Computed values

* AsSc₃Te₃ [Pm3̄m], temperature: 300: Boltzmann equation in r2SCAN+rVV10 mean relative phonon linewidth at 300 K (BTE, r2SCAN) 1.45 %, wave-like tunneling fraction of the lattice thermal conductivity at 300 K from the Boltzmann transport equation with r2SCAN 3.13 %